First-principles data

Compound & Symmetry & Method & Elastic Debye temperature [K] \\
\hline
C1 N1 Ta1 Zr1 & No. 123 & PBEsol & 619.2 \\